When AlLa$_{2}$Y [P4/mmm] (in the MgLa$_{2}$Y lattice) is calculated with LDA, the D(E) averaged from about 0.2 eV below to about 0.2 eV above E$_{F}$ is 1.497 states/eV per atom and the average Fermi velocity is 2.676 10⁵ m/s. We ran HSE03+SOC on ZrAs [P6$_{3}$mc] and found that its D(E) averaged from about 0.2 eV below to about 0.2 eV above E$_{F}$ is 1.584 states/eV per atom and its average Fermi velocity is 1.610 10⁵ m/s. When Ta4GaInC2 [P-6m2] is calculated with WC, the D(E) averaged from about 0.2 eV below to about 0.2 eV above E$_{F}$ is 0.408 states/eV per atom. We ran PBEsol on Ti$_{2}$C [P4$_{2}$/mnm] and found that its D(E) averaged from about 0.2 eV below to about 0.2 eV above E$_{F}$ is 0.672 states/eV per atom, its orientationally averaged unscreened plasma frequency is 3.824 eV, its Drude ħω_p (ab-plane component) is 3.619 eV, its Drude ħω_p (c-axis component) is 4.204 eV, its product of resistivity and electron mean free path, averaged over directions is 11.22 10⁻¹⁶ Ω m² and its ab-plane ρ × λ is 12.61 10⁻¹⁶ Ω m².